CaNi2In2 in C2/m by PBEsol+DMFT -> largest screened d-shell local moment in the paramagnetic phase 0.079 μ_B, max. instantaneous d moment 0.947 μ_B, quasiparticle mass enhancement 1/Z 1.282
aluminum vanadate in P2/c by PBEsol+DMFT -> largest screened d-shell local moment in the paramagnetic phase 0.000 μ_B, max. instantaneous d moment 1.439 μ_B